Task: estimate the DFT-r2SCAN result for V2W6Mo [P-3m1].
Answer: V/N 15.3 Å^3/atom

Task: estimate the r2SCAN+rVV10 result for C₈H₁₈BBr₂NO₂ [P-1].
Answer: V/N 9.6 Å^3/atom

Task: estimate the DFT-r2SCAN result for Pd₂Pt₄Cu₃ [P3m1].
Answer: V/N 14.3 Å^3/atom

Q: What does DFT-r2SCAN give for Sc₂MnC₂ [C2/m]?
A: The V/N is 13.6 Å^3/atom.